Simulation summary

Compound; Space group; Method; Remark; Result
Mo3Se2S4; P-62m; r2SCAN+rVV10 with independent particles and HSE06's gap, where absorption reaches 1 per μm; 0.34 eV above the gap; E(α = 1 μm⁻¹) 2.13 eV
NbO2(ClO2); P21, #4; r2SCAN+D4; -; "frequency of the lowest Γ-point optical mode 56 cm-1; top of the phonon spectrum at Γ with the LO–TO correction applied 935 cm-1; summed width of the hyperbolic frequency windows 671 cm-1; lowest polar phonon frequency 56 cm-1"